Simulation summary

Within r2SCAN+rVV10//rev-vdW-DF2, Ni(CO)₄* dissociation to Ni(CO)₃* + CO* on Ni-precovered NiAl(110) (Al/Ni termination, 22.4 Ni adatoms nm⁻²) (slab cell with a surface area of 0.94 nm²) (remark: the same calculation in rev-vdW-DF2 missed its lab check on clean surfaces' barriers; may include the slab's own magnetism; the clean surface was searched harder than the layer; the clean surface's value is doubtful) is found to have an energy of the transition state less that on the clean surface, both relative to the gas of -0.84 eV.
Within r2SCAN+rVV10 + harmonic transition-state theory on rescaled r2SCAN geometries and vibrations, migration of the phosphorus interstitial in dititanium nitride in P4₂/mnm (parallel to [001], the direction of highest diffusivity, at equilibrium P replaces one N and pushes it off its site) (remark: not checked against measurements; the lowest interstitial has a host atom off its site, which may take a high barrier to reach; in the undisturbed crystal it would dissolve less, bind to vacancies more strongly and perhaps move faster; one saddle of the network is mostly a move of host atoms, with an assumed prefactor; a lower path may have been missed; reaching this path from the most stable site may cost more) is found to have a log10 of the diffusivity in m²/s (100 °C) of -16.7, a log10 of the diffusivity in m²/s (400 °C) of -12.7, a log10 of the diffusivity in m²/s (800 °C) of -10.9, an activation energy of diffusion (Arrhenius slope at 400 °C) of 0.66 eV and a log10 of the diffusion prefactor D0 in m²/s (400 °C) of -7.8.
The reaction H(surface) + HI(g) → I(surface) + H2(g) on H-terminated 4H-SiC(000-1) (one H per top C) with 6.1 H per nm² replaced by I (0.98 nm² slab cell) was studied in RPBE//r2SCAN+rVV10 (remark: r2SCAN+rVV10 missed its lab check on metals; on the hexagonally stacked one of this polytype's two terraces), where its mean reaction energy (from zero up to this coverage) equals 1.27 eV and its mean reaction energy (from 3.1 per nm² up to this coverage) equals 1.81 eV.
Within r2SCAN+rVV10, one H2O molecule in glassy GeO₂ (at the TS, bottleneck of one cell, d(center–nearest atom) = 2.43 Å in the unperturbed host, guest–host d_min = 1.84 Å for H···O) (remark: a learned potential made the glass; the gas only turns or shifts at the saddle; a lower path may be missing) is found to have a Bader charge of the molecule of -0.02 e, a longest bond length in the molecule of 0.972 Å, a largest displacement of an atom of the glass of 0.35 Å and a strain energy of the glass of 0.24 eV.
Within rev-vdW-DF2//r2SCAN+rVV10, the etch step (*Si)2(*SiI)SiI + HCl(g) → (*Si)2SiICl + *SiHI (HCl breaking the Si-Si dimer bond) on Si(100)-(2×1), with one I on each dimer atom (1.18 nm² cell) (remark: r2SCAN+rVV10 missed its lab check on barriers; includes the strain of a crowded layer) is found to have an activation barrier (from the adsorbed state) of 2.31 eV, a transition-state energy (relative to the separated reactants) of 2.10 eV and a reverse barrier of 1.13 eV.
A Ga atom (neighbours O at 1.90, 1.94, 1.95, 2.17 and 2.33 Å; H at 1.58 Å; nearest metal Ga at 2.96 Å; 1.58 Å from the defect) at an O vacancy holding one H (charge -1; as H on metal; the missing O was bonded to 4 Ga; nearest metals Ga at 1.4 Å, Ga at 1.8 Å, Ga at 2.3 Å, Ga at 2.5 Å and Ga at 3.3 Å) in amorphous indium gallium oxide with an atomic In:Ga ratio of 1:5 was studied in DFT (r2SCAN) (remark: such values missed their lab check; a learned potential made the glass; it may ionize in a larger cell; metals trap two of the electrons, and in HSE06 such forms are almost never as stable as charge +1), where its quadrupole coupling C_Q of ⁷¹Ga equals -33.0 MHz and its field-gradient asymmetry η equals 0.08.
the ligand redistribution TaH₂(CH₃O)₃(g) + AlH₃(g) → TaH₃(CH₃O)₂(g) + AlH₂(CH₃O)(g) was studied in CCSD(T)//ωB97X-D3(BJ) (remark: not checked against measurements), where its reaction enthalpy at 298 K equals 4.8 kJ/mol.
Within hybrid DFT (HSE06), a rhodium dopant on a tantalum site in ferroelectric lithium tantalate (remark: this charge state isn't settled) is found to have a distance from the Rh atom to its nearest neighbour, O (charge -3) of 2.04 Å, a displacement of the Rh atom from the lattice site (charge -3) of 0.10 Å, a distance from the Rh atom to its nearest neighbour, O (charge -4) of 2.20 Å and a displacement of the Rh atom from the lattice site (charge -4) of 0.06 Å.
A silver dopant on a silicon site in low quartz (silica) (charge +1, spin 1, about C1 symmetry, nucleus: O with 2 Si at 1.60 to 1.62 Å, 5.35 Å from the atom with the most spin) was studied in DD-PBE0 on HSE06 geometries (remark: a lower, rearranged state exists; may be spin-contaminated), where its isotropic ¹⁷O hyperfine coupling a equals -1.50 MHz, its axial ¹⁷O hyperfine coupling b (A∥ = a + 2b) equals -3.89 MHz, its quadrupole coupling eQVzz/h of ¹⁷O equals -5.39 MHz and its net spin on the atom (in its Voronoi cell) equals 0.038 electrons.
Within harmonic transition-state theory on rev-vdW-DF2, the reaction IrCl(CO)₃* → IrCl(CO)₂* + CO* on Al/Ir-terminated IrAl(110) precovered with 5.9 Cl per nm² (slab cell with a surface area of 1.02 nm²) (remark: this method missed its lab check on clean surfaces' barriers; the layer rearranges into a higher form than its reference, and a lower one may exist; an adsorbed state may be short-lived; the surface itself rearranges; may be too fast, as any rise to the separated fragments isn't counted; further bonds break past the saddle) is found to have a log10 of the forward rate constant in s⁻¹ (200 °C) of 8.2, a log10 of the forward rate constant in s⁻¹ (300 °C) of 9.0 and a log10 of the forward rate constant in s⁻¹ (400 °C) of 9.6.
the gas-phase protolysis SiBr3NH2 + NH3 → SiBr2(NH2)2 + HBr was studied in PW6B95-D3(BJ)//ωB97X-D3(BJ), where its reaction enthalpy at 298 K equals 10.6 kJ/mol.
A C atom (bonded to H, 2 C and Zr) of intact adsorbed ZrCp(NMe2)3 on clean CoSi₂(111) with the surface stacking sequence Si/Co/Si (coverage 0.91 × 10¹⁴ cm⁻²) was studied in r2SCAN on r2SCAN+rVV10 geometries (remark: partly dissociated, with a bond stretched by over 18%), where its Bader charge of C (ground state) equals -0.37 e.
One impact of a neutral 50 eV Ar atom on unsupported monolayer h-BN (incident at 75° from the normal, on a line that passes 1.75 Å from N at the top and 1.78 Å from B at the top, slab at 0 K, depths below the host's highest atom, negative above it) was studied in r2SCAN molecular dynamics (remark: one trajectory, not a mean), where its kinetic energy of the projectile (at 0.8 fs) equals 50.03 eV, its kinetic energy of the projectile (at 5 fs) equals 50.03 eV, its kinetic energy of the projectile (at 9.2 fs) equals 49.99 eV, its kinetic energy of the projectile (at 13.4 fs) equals 49.92 eV, its kinetic energy of the projectile (at 17.6 fs) equals 49.82 eV and its kinetic energy of the projectile (at 21.8 fs) equals 49.63 eV.
An O atom (bonded to 3 Zn; 2.80 Å from the defect) at an O vacancy holding one H (charge -1; as H on metal; the missing O was bonded to 1 Ga and 3 Zn; nearest metals Zn at 1.5 Å, Ga at 1.7 Å, Zn at 2.0 Å, Zn at 2.3 Å and Ga at 3.4 Å) in amorphous In-Ga-Zn-O (In:Ga:Zn = 1:3:6) was studied in DFT (r2SCAN) (remark: not checked against measurements; a learned potential made the glass; metals trap two of the electrons, and in HSE06 such forms are almost never as stable as charge +1; without the cell's charged background, about 0.2 eV higher per unit of positive charge; with the core hole its sign may differ), where its initial-state O 1s binding-energy shift (relative to its element's mean in the defect-free film) equals -0.67 eV and its initial-state O 1s binding-energy shift (relative to the same atom without the defect) equals -0.07 eV.
Within transition-state theory on RPBE with r2SCAN+rVV10's prefactor, isolated W_ad on Pt(111) with a 1/4 ML C adlayer (remark: not checked against measurements; the added element's arrangement is assumed) is found to have a rate per path of hopping in the easiest direction (25 °C) of 1.1e-10 s⁻¹, a rate per path of hopping in the easiest direction (100 °C) of 4.2e-06 s⁻¹, a rate per path of hopping in the easiest direction (250 °C) of 0.68 s⁻¹ and a rate per path of hopping in the easiest direction (400 °C) of 520 s⁻¹.
Within PBE0-D3(BJ)//ωB97X-D3(BJ), the gas-phase proton-transfer reaction Al(CH₃)₃ + PH₃ → Al(CH₃)₂(PH₂) + CH₄ (remark: the same calculation in ωB97M-V missed its lab check on activation energies) is found to have an activation enthalpy at 298 K (from separated reactants, singlet path) of 61.1 kJ/mol.